{"compound": "NdPdSb2", "space_group": "P4/nmm", "system": "Pt substituting for Pd, 25% Pt", "method": "PBEsol", "⟨d_NN⟩ (dopant site, 4-fold coordination) [angstrom]": 2.702}
{"compound": "WC-type MoN", "space_group": "P-6m2", "system": "bromine incorporated on the nitrogen sublattice, 5.56% Br doping", "method": "LDA", "near-Fermi-level density of states (DOS, window half-width ≈ 0.4 eV) [states/eV per atom]": 0.562}
{"compound": "Ru2ScZr", "space_group": "Fm-3m", "system": "neutral ruthenium-site vacancy, supercell size: 32 atoms", "method": "PBEsol", "remark": "doubtful: the average over energy may be far from the value at the Fermi level itself, and can even change the other way", "near-Fermi-level density of states (DOS, window half-width ≈ 0.4 eV) [states/eV per atom]": 0.492}
{"compound": "Sr4NiO6", "space_group": "R-3c", "system": "neutral Sr vacancy (6-fold site), 44-atom cell", "method": "rVV10+U", "M_tot per cell [μB]": 2, "maximum site-projected spin moment [μB]": 0.336}
{"compound": "Br3ClGeRb2", "space_group": "Immm", "method": "rSCAN", "directionally averaged hole effective mass (harmonic mean) [m0]": 0.173}
{"compound": "Eu2PBr", "space_group": "R-3m", "system": "(11-20) surface, 6.3 Å film", "method": "HSE06", "maximum site-projected spin moment [μB]": 6.936}
{"compound": "GaInO4Zn", "space_group": "R3m", "system": "gold incorporated on the zinc sublattice, 1 out of 4", "method": "r2SCAN+rVV10", "M_tot per cell [μB]": 1, "maximum site-projected spin moment [μB]": 0.477}
{"compound": "Ge2Pd2U", "space_group": "I4/mmm", "system": "(100)-oriented surface, thickness t = 4.1 Å", "method": "PBEsol", "remark": "not the ground state", "net magnetic moment μ [μ_B/atom]": 0.52}